First-principles data

CsAsCl4 [Cmmm] by r2SCAN → density ρ 2.770 g/cm³, average distance from each atom to its closest neighbor 2.634 Å, lattice parameter a 10.32 Å, lattice parameter b 10.40 Å, unit-cell parameter c 3.904 Å, mean radius of the first coordination shell around the chlorine site 2.530 Å
AlBP2 [Pmm2] by rev-vdW-DF2 → density ρ 2.165 g/cm³, average distance from each atom to its closest neighbor 1.972 Å, lattice parameter a 3.494 Å, lattice parameter b 6.880 Å, unit-cell parameter c 6.364 Å, mean radius of the first coordination shell around the phosphorus site 1.921 Å